{"compound": "rhombohedral LuLi₃O₃", "space_group": "R3̄", "method": "DFT (r2SCAN)", "lattice thermal conductivity in its best direction at 300 K by the Boltzmann equation in r2SCAN [W/(m K)]": 4.77}